First-principles data

| Crystal | Symmetry | System | Theory | me* [m₀] |
|---|---|---|---|---|
| tetragonal ordered Sc0.25Ga0.5Al0.25N | #111 | +1% equibiaxial strain in (001) | DFT-PBEsol | 0.26 |